First-principles data

| Compound | Case | Theory | Density of states within about 0.4 eV of the Fermi level [states/eV per atom] |
|---|---|---|---|
| rock-salt zirconium mononitride | substitutional carbon impurity at the nitrogen site, 25% C-doped | LAK | 0.280 |